Simulation summary

Formula, Space group, Case, Theory, Formation energy [eV]
hexagonal Laves phase HfAl2, -, "neutral missing Hf atom, Hf-rich", DFT-r2SCAN, 3.08
CuAu-I Ga0.5Al0.5As, -, "neutral missing Ga atom, Ga-rich", DFT-r2SCAN, 4.10
Ca2RuIrO6, C2/m, "neutral Ir vacancy, Ir-rich", DFT-r2SCAN, 2.42
ordered In0.125Ga0.875Sb, "F-43m, no. 216", "neutral missing In atom, In-rich", r2SCAN+rVV10, 1.82